We ran r2SCAN meta-GGA on rock-salt NbC (Fm-3m) (at 10 GPa) (remark: doubtful: it includes the strain energy of another functional's geometry) and found that its enthalpy relative to the zinc blende structure is -682.1 meV/atom.